First-principles data

HfB2 (P6/mmm), Rh migration by the interstitial mechanism
functional: r²SCAN
QB(Rh, TS) from Bader charge analysis: -0.77 e
local magnetic moment on Rh in the transition state: 0 μ_B
saddle-point relaxation volume: 25.9 Å³
shortest Rh–B separation in the transition-state geometry: 2.05 angstrom
shortest Rh–Hf separation in the transition-state geometry: 2.12 angstrom

interstitial Rh in densified vitreous SiO2, charge state +1, averaged over cells
functional: r²SCAN
remark: the glass is a bond-switching model
Q_Bader(Rh) at the initial minimum of the migration path: 0.73 e
total spin magnetic moment at the initial NEB endpoint: 2 μ_B
nearest-neighbor distance of Rh in the initial state of migration: 2.36 angstrom
elastic strain energy of the glass network at the start of migration: 0.36 eV